DFT results

| Crystal | Case | Functional | Remark | Result |
|---|---|---|---|---|
| bare (0001) face of ruthenium | reaction RuO4 → RuO3* + O* at a full inhibitor layer of pivalic acid (bound by tBuCOOH → C5H9O2* + ½ H2; 3.8 per nm²), lateral cell area: 1.57 nm² | rev-vdW-DF2//r2SCAN+rVV10 | not checked against measurements; from a constrained structure, not a true saddle; its electronic state is in doubt; the inhibitors move aside, over an unknown barrier | energy of the transition state with respect to the separated reactants -3.99 eV; barrier height measured from the adsorbed state 0.03 eV; TS energy on the inhibited surface relative to that on the uninhibited surface, each at its best site 0.55 eV |
| amorphous Al<sub>2</sub>O<sub>3</sub> surface with an OH density of 7.2 nm⁻² | reaction O-H* + MoCl5 → O-MoCl4* + HCl at a full inhibitor layer of dichlorodimethylsilane (bound by SiMe2Cl2 + H* → SiC2H6Cl* + HCl; 3.6 per nm²), lateral cell area: 1.11 nm² | HSE06-D3(BJ)//r2SCAN+rVV10 | not checked against measurements; from a constrained structure, not a true saddle; one patch of a glass that a learned potential made; the slab has a lower form | energy of the transition state with respect to the separated reactants 4.10 eV; barrier height measured from the adsorbed state 4.74 eV; TS energy on the inhibited surface relative to that on the uninhibited surface, each at its best site 5.55 eV |
| amorphous-phase InGaZnO<sub>4</sub> | reaction In-O + H2O → In-OH + H-O of one molecule with one In-O bond, typical-bond average, N = 3 | PBE0-D3(BJ) on r2SCAN+rVV10 geometries | barely checked against measurements; a learned potential made the glass; probably about 0.2 eV too low, to judge by coupled cluster on molecules; the search is unsure in glasses with a metal; at some sites the attacked bond doesn't fully break; a higher saddle may lie on the way; at some sites a higher saddle may lie on the way | energy of the activated complex relative to the free gas and the bare glass 1.31 eV |
| bare (110) face of tungsten | reaction HfCl4 → HfCl3* + Cl* at a full inhibitor layer of (dimethylamino)trimethylsilane (bound by SiMe3(NMe2) → SiC5H14N* + ½ H2; 2.0 per nm²), lateral cell area: 1.48 nm² | optB88-vdW//r2SCAN+rVV10 | not checked against measurements; the inhibitors move aside, over an unknown barrier; the top may be a constrained point on the way into the layer | energy of the transition state with respect to the separated reactants -0.03 eV; TS energy on the inhibited surface relative to that on the uninhibited surface, each at its best site 2.41 eV |